Calculated properties

formula & space group & functional & ΔH$_f$ [eV/atom] \\
\hline
BePb$_2$S$_3$ & Immm, No. 71 & MACE-MPA-0 (machine-learned potential) & -0.35 \\
LaAlGe & P6/mmm & r2SCAN & -0.66 \\
Ag$_2$AuIn & P4/mmm, No. 123 & SCAN+rVV10 & -0.13 \\
Zn6SSe2Te3 & Pm & r2SCAN & -0.70 \\